| compound | system | functional | remark | contribution of the assigned motion to the band [%] |
|---|---|---|---|---|
| amorphous SiO2 with 4.1 OH per nm² | band of the bend of CH bonded to two C and Hf (mixed with the C-C stretch of CH bonded to two C and Hf; the 3rd highest in wavenumber of 6 such; 2 modes per cell) at the reacting site after the step O-H* + (O)2Hf(C5H5)(NMe2)* → (O)3Hf(C5H5)* + HNMe2 (earlier: HfCp(NMe2)3 binds at O-H and loses NMe2 as HNMe2, then the grafted group loses NMe2 as HNMe2 to another O-H), 1.5 nm² cell | r2SCAN+rVV10 | one small patch, and a learned potential made the glass; the product may have lower forms | 80 |